Simulation summary

A neutral Sn vacancy (site 1 of 3) in Sr2Pd3InSn4 in P-4m2 (30-atom cell, from the pure elements) was studied in PET-OMAD-S (machine-learned potential), where its formation energy E_f equals 1.90 eV.
A neutral zinc monovacancy (site 2 of 3) in CdMg4O8Zn3 in P1, triclinic (32-site supercell, all Δμ = 0 relative to the elemental phases) was studied in DFT-r2SCAN, where its formation energy E_f equals 6.09 eV.
Within DFT-r2SCAN, a neutral Hg-on-Zn antisite (site 1 of 7) in HgZn7S8 in Cm (32-atom cell, from the pure elements) is found to have a formation energy E_f of 1.67 eV.
A neutral titanium monovacancy in CuTaTi in P4/nmm, tetragonal (24-site supercell, all Δμ = 0 relative to the elemental phases) was studied in MACE-MPA-0 (machine-learned potential), where its formation energy E_f equals 2.61 eV.
Within r²SCAN+rVV10, a neutral niobium monovacancy in C3N3Nb2Zr4 in C2/m, monoclinic (36-site supercell, all Δμ = 0 relative to the elemental phases) (remark: doubtful: it includes the strain energy of another functional's geometry) is found to have a formation energy E_f of 4.07 eV.
Within DFT-PBEsol, a neutral tantalum monovacancy (next to 12 Cr, 3 Ga and 1 Ta) in Cr8GaTa3 in P3m1, trigonal (36-site supercell, all Δμ = 0 relative to the elemental phases) is found to have a formation energy E_f of 5.10 eV.
Within DFT-r2SCAN, a neutral native selenium interstitial in In5MgSe8 in I-4m2, tetragonal (28-site supercell, all Δμ = 0 relative to the elemental phases) is found to have a formation energy E_f of 1.08 eV.
Within SevenNet-0 (machine-learned potential), a neutral yttrium antisite on the nickel site (site 1 of 3) in As3AuNi4Y2 in P-4m2, tetragonal (30-site supercell, all Δμ = 0 relative to the elemental phases) is found to have a formation energy E_f of 0.99 eV.
A neutral scandium monovacancy (16-fold site) in Cu7Sc3Zn2 in C2/m, monoclinic (36-site supercell, all Δμ = 0 relative to the elemental phases) was studied in DFT-HSE06 (remark: doubtful: it includes the strain energy of another functional's geometry), where its formation energy E_f equals 2.12 eV.
Within DFT-r2SCAN, a neutral native copper interstitial in Cu2HgS2SnTe2 in C2, monoclinic (32-site supercell, all Δμ = 0 relative to the elemental phases) is found to have a formation energy E_f of 1.27 eV.
Within DFT-HSE06, a neutral Mg-on-La antisite in SrMgLaIn in F-43m (32-atom cell, from the pure elements) (remark: doubtful: it includes the strain energy of another functional's geometry) is found to have a formation energy E_f of 0.70 eV.
Within DFT-PBEsol, a neutral yttrium monovacancy (next to 4 Pt and 12 Zn) in Pt2Y3Zn9 in C2/m, monoclinic (28-site supercell, all Δμ = 0 relative to the elemental phases) (remark: doubtful: it relaxed to a cell whose proportions differ from the given one's by over 8%) is found to have a formation energy E_f of 3.09 eV.
Within DFT-r2SCAN, a neutral zinc antisite on the cadmium site (site 1 of 3) in Cd3Se3TeZn in Pm, monoclinic (32-site supercell, all Δμ = 0 relative to the elemental phases) is found to have a formation energy E_f of -0.03 eV.
Within DFT-PBEsol, a neutral gallium antisite on the indium site in a sheet of Ga3InSSe3 (32-site supercell, all Δμ = 0 relative to the elemental phases) is found to have a formation energy E_f of -0.32 eV.
Within DFT-r2SCAN, a neutral palladium monovacancy (next to 8 Au and 4 Bi) in Au4BiPd3 in I4/mmm, tetragonal (32-site supercell, all Δμ = 0 relative to the elemental phases) is found to have a formation energy E_f of 0.30 eV.
A neutral mercury antisite on the tellurium site (site 3 of 4) in Hg2STe2Zn in Cm, monoclinic (36-site supercell, all Δμ = 0 relative to the elemental phases) was studied in DFT (LDA) (remark: doubtful: it includes the strain energy of another functional's geometry), where its formation energy E_f equals 1.34 eV.
Within r²SCAN+SOC, a neutral germanium monovacancy in GeHgTe in P3m1, trigonal (27-site supercell, all Δμ = 0 relative to the elemental phases) (remark: doubtful: it includes the strain energy of another functional's geometry) is found to have a formation energy E_f of 0.29 eV.
A neutral nitrogen interstitial in Ge2PdRhSr in P4/nmm, tetragonal (30-site supercell, all Δμ = 0 relative to the elemental phases) was studied in DFT-r2SCAN (remark: doubtful), where its formation energy E_f equals 0.85 eV.
A neutral Pt-on-S antisite (site 2 of 6) in Sn3PtS6Se2 in P3m1 (36-atom cell, from the pure elements) was studied in r²SCAN+D3(BJ), where its formation energy E_f equals 1.45 eV.
A neutral hafnium monovacancy in Al3Hf2Ti2 in Cmmm, orthorhombic (28-site supercell, all Δμ = 0 relative to the elemental phases) was studied in PET-OMat-S (machine-learned potential), where its formation energy E_f equals 3.36 eV.
Within optB88-vdW, a neutral Nb vacancy in Nb4ZnSi in P4/mcc (24-atom cell, from the pure elements) (remark: doubtful: it includes the strain energy of another functional's geometry) is found to have a formation energy E_f of 2.94 eV.
A neutral Zn vacancy in HfZrMoZn in P4mm (32-atom cell, from the pure elements) was studied in DFT-PBEsol, where its formation energy E_f equals 1.77 eV.
A neutral native tin interstitial in CoSn8 in P31m, trigonal (27-atom simulation cell, Co-rich chemical potentials) was studied in DFT-PBEsol (remark: doubtful), where its formation energy E_f equals 0.12 eV.
A neutral copper monovacancy in CuOY3 in Cmcm, orthorhombic (30-site supercell, all Δμ = 0 relative to the elemental phases) was studied in DFT-r2SCAN, where its formation energy E_f equals 1.23 eV.